Simulation summary

Q: What does DFT (r2SCAN) give for an O atom (bonded to 3 In and 1 Zn; 2.99 Å from the defect) at an O vacancy with one H 4.1 Å away (charge -1; as H on metal; the missing O was bonded to 2 In and 2 Zn; the metals nearest to the vacant site are Zn at 1.6 Å, In at 1.8 Å, In at 2.5 Å, In at 3.1 Å and Zn at 3.3 Å) in a-In-Zn-O (cation ratio In:Zn = 1:1) (remark: such values missed their lab check; a learned potential made the glass; metals trap two of the electrons, and in HSE06 such forms are almost never as stable as charge +1)?
A: The ¹⁷O C_Q is -2.57 MHz and the η_Q is 0.71.

Task: estimate the RPBE//r2SCAN+rVV10 result for the reaction O-GaEt2* + O3 → O-GaEt(CH2CH2-OOOH)* (oxidant's insertion; following O-H* + GaEt3 → O-GaEt2* + C2H6; the grafted Ga is bonded to one O and one OH of the surface) on α-cristobalite SiO2(101) with 4.9 single silanols per nm² (1.63 nm² cell) (remark: not checked against measurements; an electron probably moves on adsorption; the surface has already gained unpaired spins).
Answer: adsorption energy before reaction (negative if bound) -0.59 eV